Within rev-vdW-DF2, the reaction C2H2* → 2 CH* on Si-terminated MnP-type RhSi(011) (axes b < a < c) is found to have a length of the breaking C-C bond at the TS of 1.99 Å, a rigid-slab imaginary frequency at the first-order saddle point, given as a positive number of 388 cm-1, a net adsorbate charge at the transition state from Bader analysis of -1.77 e and a ZPE(TS) − ZPE(reactant state) of -0.10 eV.

Within r²SCAN, an O atom (bonded to 2 In and 1 Zn; 3.86 Å from the defect) at interstitial H (charge -1; as H on metal; nearest metals In at 1.8 Å, In at 1.9 Å, Zn at 2.8 Å, Zn at 3.0 Å and Zn at 3.3 Å) in InGaZnO4 (amorphous, low density, 5.24 g/cm³) (remark: such values missed their lab check; a learned potential made the glass; usually not the lowest form at this charge; includes a lasting rearrangement of the glass) is found to have a ¹⁷O quadrupolar coupling constant C_Q of 4.95 MHz and a quadrupole asymmetry parameter η of 0.54.

Within r2SCAN+rVV10 on rescaled rev-vdW-DF2 geometries, In in place of one Ni atom 3.8 Å below the Ni-terminated δ-Ni2Si(100) surface (axes b < a < c, In relaxes off the site) (remark: the same calculation in rev-vdW-DF2 missed its lab check on pure metals; the clean slab may be magnetic; a host atom moved far off its site) is found to have an incorporation energy of In in place of Ni (In supplied by gaseous InH3 minus 3/2 H2, removed atom added to the ferromagnetic Ni crystal) of 0.53 eV.

Within PBE0-D3(BJ)//ωB97X-D3(BJ), the gas-phase dissociative ionization e⁻ + GaMe2(CH2Ph) → GaMe(CH2Ph) + CH3⁺ + 2 e⁻ (remark: not checked against measurements) is found to have a thermodynamic energy threshold E_thr at 0 K of 13.07 eV.